LAK predicts that GaAlBAs$_{2}$P (No. 1) (P1-ordered, unlike-pair fraction 56%) (remark: doubtful: it includes the strain energy of another functional's geometry) has a relative energy vs. C2 ordering of -0.395 meV atom⁻¹.

HSE06 predicts that Be$_{2}$Si$_{2}$P$_{3}$As (No. 1) (P1-ordered, unlike-pair fraction 58%) has a relative energy vs. C2 ordering of 42.77 meV atom⁻¹.

WC predicts that Zn$_{2}$Ge$_{2}$PAs$_{3}$ (No. 42) (remark: doubtful: it includes the strain energy of another functional's geometry) has a relative energy vs. C2 ordering of 21.36 meV atom⁻¹.